Calculated properties

| compound | system | theory | remark | classical electron capture barrier at charge 0 from the configuration coordinate diagram [eV] | Marcus barrier height for electron trapping at the defect with charge 0 [eV] | classical h⁺ capture barrier (CCD curve crossing, q_initial = -1) [eV] | Marcus barrier for hole capture in charge state -1 [eV] |
|---|---|---|---|---|---|---|---|
| alpha-quartz SiO2 | bromine on the oxygen site, net spin 1 μB at charge 0 and 0 μB at charge -1 | DFT (r2SCAN) | such barriers missed their lab check, and real ones can be far lower | 0.00 | 0.02 | 1.49 | 0.90 |